DFT (r2SCAN) run on TaRu16Si15 (P4/mmm) finished: calculated energy gap = 0.00 eV
hybrid DFT (HSE06) run on CsAgCuF6 (C2/c) finished: calculated energy gap = 2.53 eV